a regular Si-Si bond near the interface of SiO2 on Si0.75Ge0.25(001) strained to Si (1.6 Å into the Si0.75Ge0.25 from interface 1, total charge 0, reaction: Si-Si + HF → Si-F + H-Si) was studied in r²SCAN+rVV10 + transition-state theory with a kT/h prefactor (remark: one path at one site in one model; the products have a lower arrangement; not checked against measurements), where its log10 k_−1 (k_−1 in s⁻¹, reverse step, ZPE-corrected) at 125 °C equals -6.4 and its log10 k_−1 (k_−1 in s⁻¹, reverse step, ZPE-corrected) at 400 °C equals 1.7.